DFT results

formula, space group, system, method, remark, result
monoclinic HfO2, P21/c, "interstitial H next to interstitial H, charge -1, spin 1/2, about Ci symmetry, nucleus: Hf with 2 H at 2.05 to 2.49 Å and 7 O at 2.07 to 2.28 Å, 2.05 Å from the atom with the most spin, mean of 2 alike", HSE06, this charge is never the stable one, Voronoi spin population of the atom 0.132 electrons; atomic s spin population ρ_s (PAW sphere) 0.003 electrons; integrated p spin density inside the atomic PAW sphere 0.005 electrons; atomic d spin population ρ_d (PAW sphere) 0.146 electrons
decomposition of surface-bound SiHF3 to surface-bound SiHF2 and fluorine adatom on Mo(110), -, -, harmonic transition-state theory on optB88-vdW//rev-vdW-DF2, "the same calculation in rev-vdW-DF2 missed its lab check on barriers; the path may rise further; it probably has a faster way to split; only an estimate, as no saddle converged", "log10 of the forward rate coefficient in s⁻¹ at 200 °C 11.2; log10 of the forward rate coefficient in s⁻¹ at 300 °C 11.4; log10 of the forward rate coefficient in s⁻¹ at 400 °C 11.5; log10 k_b (s⁻¹ per site, unit coverages) at 300 °C 1.9; log10 of the reactive sticking coefficient at 300 °C -1.5"
MgAl2, I41/amd, "(100) top surface, current in that plane and perpendicular to [010], single crystal with fully diffuse surfaces", r2SCAN + a Boltzmann size-effect model, not checked against measurements; its bulk resistivity comes from a calculation that missed its lab check, "film resistivity ρ at t = 5 nm, T = 295 K 14.4 μΩ-cm; film resistivity ρ at t = 10 nm, T = 295 K 10.5 μΩ-cm; film resistivity ρ at t = 20 nm, T = 295 K 8.45 μΩ-cm"
"Pca2₁ HfO2 with 3.12% Sr on cation sites, compensated by vacancies on 1.56% of O sites", -, "(111) epitaxial film, biaxial strain of +2%, alloy modelled by one Hf31SrO63 SQS, spatially uniform switching where the spacer layers turn polar and the polar layers turn into spacers", PBEsol, not checked against measurements; another path to the same state is lower, energy barrier for polarization reversal 65.0 meV per formula unit
single iridium adatom at a close-packed step of Cu(100), -, -, transition-state theory on RPBE with r2SCAN+rVV10's prefactor, "the same calculation in r2SCAN+rVV10 missed its lab check on barriers; the adatom is metastable, as it's lower once it enters or rearranges the surface; the prefactor is assumed, and may be tenfold off", single-path rate of adatom descent at the step via atomic exchange at 25 °C 130000 s⁻¹; single-path rate of adatom descent at the step via atomic exchange at 100 °C 4e+06 s⁻¹; single-path rate of adatom descent at the step via atomic exchange at 250 °C 1.9e+08 s⁻¹; single-path rate of adatom descent at the step via atomic exchange at 400 °C 1.7e+09 s⁻¹
the reaction Al(CH3CH(CH2)CH3)I* → Al(CH3CH(CH2)CH3)* + I* on Al-terminated Al3Ta(110), -, -, harmonic transition-state theory on rev-vdW-DF2, this method missed its lab check on barriers; no saddle was found on the path, "log10 of the forward rate coefficient in s⁻¹ at 200 °C 9.8; log10 of the forward rate coefficient in s⁻¹ at 300 °C 10.5; log10 of the forward rate coefficient in s⁻¹ at 400 °C 11.0; log10 k_b (s⁻¹ per site, unit coverages) at 300 °C 13.1"
amorphous InGaZnO4 of low density (4.75 g/cm³), -, "O atom (bonded to 1 In and 3 Zn; 3.56 Å from the defect) at an O vacancy (charge +2; the missing O was bonded to 1 In, 1 Ga and 1 Zn; nearest metals Zn at 2.3 Å, In at 3.3 Å, Ga at 3.3 Å and In at 3.6 Å)", r²SCAN, such values missed their lab check; a learned potential made the glass, C_Q(¹⁷O) -3.89 MHz; EFG asymmetry parameter η 0.36
gaseous BaS⁺, -, "doublet, cation of: barium monosulfide", ωB97X-D3(BJ), -, charge on the Ba atom from Hirshfeld population analysis (HPA) 1.29 e; charge on the S atom from Hirshfeld population analysis (HPA) -0.29 e; Hirshfeld spin population ρ_spin(Ba) 0.09; Hirshfeld spin population ρ_spin(S) 0.92